the aqueous cleavage of the Si-Si bond of SiF3-SiH2CH3 (a cluster model of carbon-doped silicon) by HF (3 added explicit waters, c(etchant) = 1 mol/L, along the associative path) was studied in ωB97M-V/SMD//B3LYP-D4 (remark: this method missed its lab check), where its ΔE<sub>el</sub>(separated reactants → reactant complex) equals -24.6 kJ mol⁻¹, its electronic energy change from the isolated reactants to the first TS (silicon–fluorine bond formation and hydrogen transfer) equals -18.8 kJ mol⁻¹, its electronic energy of INT (adduct) relative to infinitely separated reactants equals -46.6 kJ mol⁻¹, its electronic energy of the second transition state relative to the separated reactants, Si-Si breaks and 2 H transfers equals 80.7 kJ mol⁻¹ and its relative electronic energy of the product complex (separated reactants set to zero) equals -155.6 kJ mol⁻¹.
hydrolysis of the Si–O bond in the SiO<sub>2</sub> cluster model Si(OSiH<sub>3</sub>)F<sub>2</sub>-OSiH<sub>3</sub> by H2O in aqueous solution (extra explicit H2O: 2, medium: pure water, mechanism: associative) was studied in LC-ωPBE-D3(BJ)/SMD//B3LYP-D4 (remark: this method missed its lab check; the change with temperature is unreliable), where its log10 of the reaction rate per bond in 1/s from the Eyring equation for pure water at 80 °C equals 2.4 and its log10 of the reaction rate per bond in 1/s from the Eyring equation for pure water at 160 °C equals 2.5.
Within scalar-relativistic ωB97M-V, an isolated pair of neutral Os and Hg atoms (lowest electronic state found, relative to the separate atoms) (remark: not checked against measurements; lacks spin-orbit coupling, which matters here) is found to have a potential energy of interaction with the atoms 1.2 Å apart of 138.4 eV, a potential energy of interaction with the atoms 1.3 Å apart of 90.57 eV, a potential energy of interaction with the atoms 1.4 Å apart of 59.99 eV, a potential energy of interaction with the atoms 1.5 Å apart of 40.14 eV, a potential energy of interaction with the atoms 1.6 Å apart of 27.06 eV and a potential energy of interaction with the atoms 1.8 Å apart of 11.97 eV.
The complex formed by S on the O site and Li on the Ga site (S<sub>O</sub>–Li<sub>Ga</sub>) in β-gallium sesquioxide [C2/m, monoclinic] (charge -1, spin 1/2, on the Ga site with 4 O at a mean 1.84 Å and the O site with 3 Ga at a mean 1.91 Å, about Cs symmetry, nucleus: O with 4 Ga at 1.87 to 2.09 Å, 3.03 Å from the atom with the most spin, mean of 2 alike) was studied in PBEsol on HSE06 geometries (remark: this charge is never the stable one), where its ¹⁷O A<sub>iso</sub> equals -5.33 MHz, its anisotropic part b of the ¹⁷O hyperfine interaction (A∥ = a<sub>iso</sub> + 2b) equals -4.24 MHz, its eQV_zz/h at the ¹⁷O nucleus equals -2.51 MHz and its spin-up minus spin-down electron count in the atom's Voronoi cell equals 0.027 electrons.
cerium-doped HfO<sub>2</sub>, monoclinic P21/c polymorph, 12.5% cation-site doping (film constrained in plane to the (001) net of the polar phase, biaxially strained by +2%, own lowest-energy orientation, alloy modeled by one Hf<sub>28</sub>Ce<sub>4</sub>O<sub>64</sub> SQS) was studied in HSE06 on r2SCAN+rVV10 geometries (remark: not checked against measurements), where its highest occupied energy level vs. that of the ferroelectric Pca2_1 film, aligned on the anions equals 0.04 eV and its CBO with respect to the polar Pca21 film, aligned at the anions equals 0.23 eV.
Within ωB97M-V/SMD//B3LYP-D4, the aqueous cleavage of the Si-Br bond of Si(SiH3)3-Br (a cluster model of silicon after a halogen's etch) by HF (4 further explicit waters, etchant at 1 mol/L, associative path) (remark: this method missed its lab check) is found to have a ΔE<sub>el</sub>(separated reactants → reactant complex) of -30.1 kJ mol⁻¹, an electronic energy of INT (adduct) relative to infinitely separated reactants of -71.1 kJ mol⁻¹ and a relative electronic energy of the product complex (separated reactants set to zero) of -85.3 kJ mol⁻¹.
the reaction Mo(PhMe)2* + O* → Mo(PhMe)* + cyclo[C(CH3)(O)CHCHCHCHCH]* on Mo(110) precovered with 9.1 O per nm² (1.75 nm² cell) was studied in harmonic transition-state theory on r2SCAN+rVV10//rev-vdW-DF2 (remark: the same calculation in rev-vdW-DF2 missed its lab check on clean surfaces' barriers; includes a transfer of charge that depends on the cell, and is probably overstated; the path may rise further; only an estimate, as no saddle converged; may be too fast, as any rise to the separated fragments isn't counted), where its 200 °C forward rate constant per site at unit coverages, log10(k/s⁻¹) equals -13.2, its 300 °C forward rate constant per site at unit coverages, log10(k/s⁻¹) equals -8.8 and its 400 °C forward rate constant per site at unit coverages, log10(k/s⁻¹) equals -5.7.
Within r2SCAN, Mg diffusing interstitially in iridium(IV) oxide [P4<sub>2</sub>/mnm, tetragonal] (remark: not checked against measurements; a structure wasn't relaxed in its final electronic state; too small to resolve in some methods) is found to have an E<sub>m</sub> along [001] of 0.04 eV and a migration barrier in all three dimensions of 2.25 eV.
polar orthorhombic (Pca21) HfO2 with Tm on 6.25% of the cation sites and compensating vacancies on 1.56% of the O sites (stress-free, one quasi-random Hf30Tm2O63 cell) was studied in PBEsol, where its one third of the trace of the static dielectric tensor at fixed strain equals 22.2, its κ along the long axis a (static, fixed strain) equals 19.7, its static relative permittivity ε<sub>r</sub> along the b axis at constant strain equals 24.0 and its ε<sub>c</sub> at fixed strain (static, polar axis) equals 22.8.
Within LAK on r2SCAN geometries, an O atom (bonded to 3 In and 1 Zn; 2.81 Å from the defect) at an O vacancy (charge +2; the missing O was bonded to 2 In, 1 Ga and 1 Zn; nearest metals In at 2.1 Å, Ga at 2.2 Å, In at 2.3 Å, Zn at 2.6 Å and In at 3.2 Å) in amorphous In-Ga-Zn-O (In:Ga:Zn = 2:3:1) (remark: such values missed their lab check; a learned potential made the glass) is found to have an oxygen-17 quadrupolar coupling C_Q of 3.66 MHz.
The recoil ejection of Cu from the surface of clean Cu(111) surface after addition of 9.1 H/nm² (out-of-plane outward kick to Cu, recoil energy 5.27 eV, surface bonds 9 Cu-Cu and 2 Cu-H, 0.93 Å below the highest atom, 0.66 nm² cell, T 0 K, one MD run) was studied in r2SCAN molecular dynamics, where its upward displacement of the Cu atom at 132.79 fs equals 3.52 Å and its upward displacement of the Cu atom at 178.99 fs equals 4.00 Å.
the gas-phase dissociation ScH(tBu)2 → ScH(tBu) + tBu was studied in B2GP-PLYP-D3(BJ)//ωB97X-D3(BJ) (remark: not checked against measurements), where its bond dissociation energy at 0 K equals 2.66 eV.
Within PBEsol ΔSCF on r2SCAN geometries, the complex formed by an interstitial H atom and an interstitial H atom (H<sub>i</sub>–H<sub>i</sub>) in zinc monoselenide (charge 0, atom: Se with 4 Zn at 2.44 to 2.49 Å, 2.9 Å from the defect) (remark: such values missed their lab check, which had only other elements) is found to have a Se 3d core-level shift relative to the perfect crystal of -0.06 eV.
Within r2SCAN+rVV10, HCOOH on Si<sub>0.5</sub>Ge<sub>0.5</sub>(100) where every dimer has OH on its Si atom and H on its Ge atom, these alternating sides along the row (0.82 intact molecules per nm²) (remark: one random arrangement of the alloy) is found to have a shortest O-H···O hydrogen bond length, from the adsorbate's H to the acceptor of 1.63 Å, a largest Δd(C-O) on adsorption of -0.034 Å, a largest Δd(O-H) on adsorption of 0.031 Å and a largest Δd(C-H) on adsorption of 0.000 Å.
H_i near the interfaces of ZrO<sub>2</sub> with a SiO<sub>2</sub> interlayer on Si(001) (0.7 Å into amorphous SiO<sub>2</sub> from interface 2, the first SiO<sub>2</sub>/ZrO<sub>2</sub> interface, bonded to 1 O at charge +1 and to 2 Zr at charge -1) was studied in HSE06 (remark: one site in one model; one charge is only metastable; the H stays a proton, with its electrons on the stack's own atoms; its depth differs with its charge; this method missed its lab check), where its defect level (0/-1) above E<sub>V</sub> of silicon equals -0.20 eV, its (0/-1) charge transition level below the CBM of Si equals 1.33 eV, its trap energy E<sub>T</sub> − E<sub>V</sub> for the 0/-1 transition, with respect to the a-SiO<sub>2</sub> valence band equals 3.32 eV, its trap depth below the conduction band of amorphous SiO<sub>2</sub>, 0/-1 transition equals 4.15 eV, its trap energy E<sub>T</sub> − E<sub>V</sub> for the 0/-1 transition, with respect to the a-ZrO<sub>2</sub> valence band equals 2.89 eV and its trap depth below the conduction band of amorphous ZrO<sub>2</sub>, 0/-1 transition equals 2.17 eV.
Within HSE06, the complex formed by Hf on the Y site and Ge on the Y site (Hf<sub>Y</sub>–Ge<sub>Y</sub>) in bixbyite yttrium sesquioxide (minimum-energy configuration at every charge state) (remark: the supercell may bias an open shell's anisotropy; not checked against measurements) is found to have a hydrostatic strain-induced shift in formation energy for charge state q = -1 at ΔV/V = -1.5%, with E<sub>F</sub> at the valence band maximum of 7 meV, a hydrostatic strain-induced shift in formation energy for charge state q = -1 at ΔV/V = +1.5%, with E<sub>F</sub> at the valence band maximum of -16 meV, a formation energy shift for q = -1 at E<sub>F</sub> = E<sub>V</sub> under -2% in-plane biaxial strain on (001), energetically preferred orientation of -142 meV, a formation energy shift for q = -1 at E<sub>F</sub> = E<sub>V</sub> under +2% in-plane biaxial strain on (001), energetically preferred orientation of -217 meV, a strain-induced shift in formation energy for the lowest-energy defect orientation, uniaxial stress along [110], -1% strain, q = -1, E<sub>F</sub> = E<sub>VBM</sub> of -71 meV and a strain-induced shift in formation energy for the lowest-energy defect orientation, uniaxial stress along [110], +1% strain, q = -1, E<sub>F</sub> = E<sub>VBM</sub> of -62 meV.
The reaction WF6 → WF5* + F* (dissociative adsorption) on InAs(110) surface without adsorbates (1.57 nm² surface cell) was studied in r2SCAN+rVV10, where its Bader partial charge of the reacting indium atom at the transition state equals 1.13 e, its Bader partial charge of the reacting arsenic atom at the transition state equals -0.68 e, its Bader partial charge of the reacting tungsten atom at the transition state equals 2.98 e and its Bader partial charge of the reacting fluorine atom at the transition state equals -0.75 e.
Within r2SCAN+rVV10, a Cl atom (bonded to Hf; one of 4 alike) of intact adsorbed HfCl4 on β-Si<sub>3</sub>N<sub>4</sub>(0001) surface with 6.0 F and 6.0 NH per nm² (at a coverage of 0.67/nm²) is found to have a bond distance R(Cl–Hf) of 2.32 Å and a vertical position with respect to the top non-H surface atom prior to adsorption of 2.0 Å.
Within harmonic transition-state theory on r2SCAN+rVV10//rev-vdW-DF2, the reaction Ir(C2H4)2(acac)* → Ir(C2H4)(acac)* + C2H4* on Ir(111) precovered with 5.0 C2H5 per nm² (1.61 nm² cell, acac: acetylacetonate) (remark: the same calculation in rev-vdW-DF2 missed its lab check on clean surfaces' barriers; any barrier to entering the layer is left out; DFT didn't follow the whole path; may be too fast, as any rise to the separated fragments isn't counted) is found to have a log₁₀ of the reaction probability per gas-surface collision at 300 °C, without blocking by the layer of -11.9.
a substrate-free HfO<sub>2</sub> film 8 cation layers thick, cut parallel to the (101) plane of the non-polar Pbcn crystal (orientation given for a 4.9 × 5.7 × 5.2 Å bulk cell, each surface carrying 2 adsorbed H<sub>2</sub>O per 41 Å²) was studied in r2SCAN on r2SCAN+rVV10 geometries (remark: the same calculation in r2SCAN+rVV10 missed its lab check; the bare film is only metastable), where its ΔE per adsorbed H<sub>2</sub>O with respect to the clean film (negative when adsorption is favored) equals -1.775 eV.
the vapor-phase conversion of WO₂Cl₂ and AlH(CH₃)₂ into WH(O)₂Cl and Al(CH₃)₂Cl by exchange of ligands was studied in transition-state theory with Eckart tunneling on PBE0-D3(BJ)//ωB97X-D3(BJ) (remark: not checked against measurements; in ωB97M-V at 300 °C it's limited by collisions, so only an upper bound; overstated, as the saddle lies below the reactants), where its log10 k<sub>HPL</sub> at 100 °C (k in cm³/molecule/s) equals -9.5, its log10 k<sub>HPL</sub> at 200 °C (k in cm³/molecule/s) equals -9.4, its log10 k<sub>HPL</sub> at 300 °C (k in cm³/molecule/s) equals -9.5 and its log10 k<sub>HPL</sub> at 400 °C (k in cm³/molecule/s) equals -9.7.
Within PBEsol on HSE06 geometries, an interstitial Mo atom (Mo<sub>i</sub>) in α-aluminum(III) oxide (charge +2, spin 1, about S6 symmetry, nucleus: Al with 6 O at 1.79 to 2.13 Å, 2.3 Å from the atom with the most spin, mean of 2 alike) (remark: the isotropic part lacks core polarization) is found to have an isotropic hyperfine parameter a for ²⁷Al of -19.1 MHz and a ²⁷Al anisotropic hyperfine constant b (A∥ = a + 2b) of 0.56 MHz.
Within r2SCAN+rVV10, AbC CbA-stacked bilayer MgCl<sub>2</sub> with antiparallel layer orientation (bottom-up stacking notation, uppercase anions) (remark: not checked against measurements) is found to have an E<sub>tot</sub> − E<sub>tot</sub>(AbC AcB stacking) of 45.50 meV per unit cell and an interlayer gap Δz between the interfacial atomic planes of 3.672 Å.
Within DD-PBE0 on HSE06 geometries, the complex formed by Cd on the In site and C on the P site (Cd<sub>In</sub>–C<sub>P</sub>) in indium monophosphide (charge -1, spin 1/2, about C3v symmetry, nucleus: P with 4 In at 2.55 to 2.61 Å, 3.93 Å from the atom with the most spin, mean of 3 alike) is found to have a spin-up minus spin-down electron count in the atom's Voronoi cell of 0.044 electrons.